{"formula": "hexagonal LaPdHg", "sg": "P-62m", "xc": "PET-OMAD-S (machine-learned potential)", "ΔHf [eV per atom]": -0.80}